Compound	Symmetry	Case	Method	Result
RbSnTe3	#2	-	HSE06 with independent particles	electronic contribution to the relative permittivity from HSE06 bands at the independent-particle level 8.18; HSE06 absorption coefficient at 193 nm 119.74 per μm
SrMnPF	#129	-	HSE06 with independent particles	electronic contribution to the relative permittivity from HSE06 bands at the independent-particle level 6.09; HSE06 absorption coefficient at 248 nm 70.63 per μm
pyrite-type SnN2	-	-	HSE06 with independent particles	electronic contribution to the relative permittivity from HSE06 bands at the independent-particle level 6.14; HSE06 absorption coefficient at 248 nm 24.99 per μm
orthorhombic zinc tin nitride	#33	wavelength: 589	HSE06 with independent particles	electronic contribution to the relative permittivity from HSE06 bands at the independent-particle level 5.67
GaSiO3	#1	wavelength: 248	HSE06 with independent particles	electronic contribution to the relative permittivity from HSE06 bands at the independent-particle level 2.87; Abbe number from the HSE06 band structure 33.9